Computed values

crystal	space group	case	functional	remark	result	measured
K$_{2}$NaBP$_{2}$	C2/m	-	DFT (LDA)	-	calculated bandgap energy 1.73 eV	-
silicon(IV) oxide (SiO$_{2}$)	Ama2	sulfur replacing oxygen (S$_{\mathrm{O}}$) (site 1 of 3), site fraction 1/32	DD-PBE0	-	calculated largest eigenvalue gap in the neighborhood of the Fermi level 8.885 eV; calculated E$_{LUMO}$ − E$_{HOMO}$ 8.885 eV	undoped SiO2 (phase not stated): band gap = 9.0 eV (indirect)
Y6RhZn5	Cmmm	(010) surface, 14.8 Å film	DFT-r2SCAN	-	mean distance to the closest neighbouring atom 2.960 angstrom; z$_{max}$ − z$_{min}$ of the slab's atomic positions 12.47 angstrom; minimum nearest-neighbour distance 2.831 angstrom	-
WZnAl2	I-4m2	Ta substituting for W, 1 in 9	r2SCAN+D3(BJ)-ATM	-	energy of substitution -0.24 eV	-
LaScNiS3	P21/m	(010) surface, 3.7 Å film	r2SCAN+rVV10	-	surface formation energy 0.95 J m⁻²	-
VWMoMn	F-43m	neutral vanadium on the manganese site, 32-site supercell	DFT-PBEsol	doubtful: the moment doesn't fit the electron count, so bands are partly filled on this k-mesh	total magnetic moment per cell 0.652 μB; largest local magnetic moment (spin contribution) 0.175 μB	-
germanium disulphide (GeS$_{2}$)	Fdd2	iron replacing germanium (Fe$_{\mathrm{Ge}}$) (site 1 of 2), site fraction 1/12	DFT-r2SCAN	doubtful: it relaxed to a cell whose proportions differ from the given one's by over 8%	calculated largest eigenvalue gap in the neighborhood of the Fermi level 0.754 eV; calculated E$_{LUMO}$ − E$_{HOMO}$ 0.375 eV	undoped GeS2 (phase not stated): band gap = 3.4 eV
LaCuCdAs$_{2}$	P3m1	neutral cadmium on the copper site (Cd$_{\mathrm{Cu}}$), 45-atom supercell, referenced to the pure elements	PET-OMat-S+D3(BJ) (machine-learned potential)	-	formation enthalpy -0.19 eV	-
NiSnSb$_{2}$	P3m1	-	DFT-r2SCAN	doubtful: it includes the strain energy of another functional's geometry	heat of formation 0.11 eV per atom	-
Sr$_{2}$AuZn$_{4}$Al$_{3}$	P-4m2	neutral aluminum-site vacancy (V$_{\mathrm{Al}}$) (4-fold site), 40-site supercell	DFT-HSE06	-	DOS near E$_{F}$ (about ±0.4 eV) 0.380 states/eV per atom	-
TiTa2Mo3	P4/mmm	-	DFT-r2SCAN	-	a 3.204 angstrom; lattice parameter c 9.587 angstrom; crystallographic density D$_{x}$ 11.77 g cm⁻³; mean distance to the closest neighbouring atom 2.769 angstrom; minimum nearest-neighbour distance 2.761 angstrom	-
RbCuO$_{2}$	Cmcm	(100)-oriented surface, film 7.3 angstroms in thickness	vdW-DF3-opt2	doubtful: it includes the strain energy of another functional's geometry	surface formation energy 0.34 J m⁻²	-
CaCuW2O8	P-1	neutral O vacancy (site 3 of 4), 36-atom cell, from the pure elements	DFT-r2SCAN	-	formation enthalpy 3.84 eV	-
A15 V$_{3}$Al	-	titanium replacing aluminum (Ti$_{\mathrm{Al}}$), site fraction 1/8	SOGGA	doubtful: it includes the strain energy of another functional's geometry	energy of substitution 0.51 eV	-
Ga$_{2}$AlBAs$_{4}$	R3m	neutral aluminum-site vacancy (V$_{\mathrm{Al}}$), 72-atom supercell, referenced to the pure elements	SevenNet-0 (machine-learned potential)	-	formation enthalpy 1.61 eV	-
LaCu$_{2}$SnSb	P4/nmm	(110)-oriented surface, film 4.4 angstroms in thickness	BEEF-vdW	doubtful: it includes the strain energy of another functional's geometry	surface formation energy 0.79 J m⁻²	-
NbRh	P4/mmm	tantalum replacing niobium (Ta$_{\mathrm{Nb}}$), site fraction 1/16	mBEEF	doubtful: it includes the strain energy of another functional's geometry	energy of substitution -0.13 eV	-
Ga8P3As3Sb2	Amm2	-	HSE12	-	calculated largest eigenvalue gap in the neighborhood of the Fermi level 1.351 eV; calculated E$_{LUMO}$ − E$_{HOMO}$ 1.351 eV	-
silicon monophosphide (SiP)	R-3m	atomically thin sheet, thickness 1 layer	r2SCAN+D3(BJ)	-	VBM depth below vacuum 6.11 eV	-
PtAgCu$_{2}$	P4/mmm	-	HISS	-	DOS near E$_{F}$ (about ±0.2 eV) 0.231 states/eV per atom; Fermi velocity averaged over the Fermi surface 12.11 10⁵ m/s	-
PdAuIn$_{2}$	P-3m1	(10-10)-oriented surface, film 7.3 angstroms in thickness	BEEF-vdW	doubtful: it includes the strain energy of another functional's geometry	surface formation energy 0.65 J m⁻²	-
2H delafossite YCuO$_{2}$	-	lead replacing copper (Pb$_{\mathrm{Cu}}$), site fraction 1/8	DFT-r2SCAN	-	energy of substitution 1.66 eV	-
LaY$_{4}$Se$_{5}$	R-3m	-	PET-OMAD-S (machine-learned potential)	-	Voigt–Reuss–Hill shear modulus 26.47 GPa; E$_{Hill}$ 71.33 GPa; stiffness matrix element C11 116.5 GPa; stiffness matrix element C12 47.11 GPa; stiffness matrix element C13 70.97 GPa; stiffness matrix element C33 90.10 GPa	-
Nb$_{12}$Al$_{3}$Sn	Pmmm	neutral niobium-site vacancy (V$_{\mathrm{Nb}}$) (site 5 of 5), 32-site supercell	DFT-HSE06	-	DOS near E$_{F}$ (about ±0.4 eV) 0.823 states/eV per atom	-